| Crystal | Space group | System | Theory | Result |
|---|---|---|---|---|
| MoAg6 | Fm-3m, cubic | -0.5% uniaxial strain along [111] | DFT-PBEsol | D(E) averaged from about 0.2 eV below to about 0.2 eV above EF 0.503 states/eV per atom; electron spin polarization in an energy window around EF -5.92 %; maximum atom-resolved spin moment 2.317 Bohr magnetons; strain energy 0.106 meV/atom; tension-positive uniaxial stress -0.405 GPa |
| rutile RuO2 | - | - | DFT-PBE | D(E) averaged from about 0.2 eV below to about 0.2 eV above EF 0.585 states/eV per atom |
| Nb2SSe3 | P3m1 | - | GFN1-xTB (tight binding) | D(E) averaged from about 0.2 eV below to about 0.2 eV above EF 1.507 states/eV per atom |
| Fe2Co3Pt3 | P-4m2, tetragonal | +3% shear strain between [001] and [100] | DFT-PBEsol | D(E) averaged from about 0.2 eV below to about 0.2 eV above EF 0.843 states/eV per atom; electron spin polarization in an energy window around EF -43.28 %; maximum atom-resolved spin moment 2.953 Bohr magnetons; strain energy 5.029 meV/atom; shear stress 4.218 GPa |